DFT results

At the HSE06 level, ordered Mg0.5Zn0.5Te (#115) shows a calculated smallest direct gap of 2.609 eV.
At the rVV10 level, ReWS3Se (#156) shows a single-crystal elastic constant C33 of 54.36 GPa, a single-crystal elastic constant C44 of 12.86 GPa and a ν (Hill average) of 0.249.